First-principles data

When Ag2HgSnS2Se2 (Cm) is calculated with r2SCAN, the onset energy of strong light absorption (abs. coeff. 10/μm) is 1.580 eV, the R at 589 nm is 26.11 %, the refractive index at 589 nm is 2.820, the refractive index at 193 nm is 2.115 and the imaginary part of the refractive index at 193 nm is 1.612. When GaNi5P (#123) (+2% biaxial strain parallel to (100)) is calculated with PBEsol, the V/N is 11 Å3/atom. We ran optB86b-vdW on LaIrGa2 (Cmcm) and found that its theoretical E_g is 0.0 eV. We ran r2SCAN on Pt12CuMnTa2 (#139) (+0.5% biaxial strain parallel to (001)) and found that its density of states within about 0.4 eV of the Fermi energy is 0.574 states/eV per atom, its electron spin polarization in an energy window around E_F is 4.95 % and its highest spin moment of any atom is 4.157 μ_B. We ran PBEsol on CoNiZrHf (#216) and found that its density of states within about 0.2 eV of the Fermi energy is 1.001 states/eV per atom, its average electron speed at the Fermi level is 3.692 10⁵ m/s, its G_VRH is 42.57 GPa, its VRH Young's modulus is 117.7 GPa, its C11 is 221.0 GPa and its C12 is 138.1 GPa. We ran r2SCAN on CPb3 (#59) and found that its formation energy per atom is 0.8 eV/atom. We ran MACE-MPA-0 (machine-learned potential) on CuMg2O2Cl2 (#139) and found that its formation energy per atom is -1.5 eV/atom. We ran r2SCAN+rVV10 on Ga5Al2N4As3 (#44) and found that its mass density is 5.290 g/cm3, its average nearest-neighbor distance is 2.082 angstrom, its lattice parameter a is 3.508 angstrom, its b lattice parameter is 3.552 angstrom, its unit-cell edge length c is 34.44 angstrom and its mean distance d_avg of the 2 nearest atoms from the Ga site is 2.040 angstrom.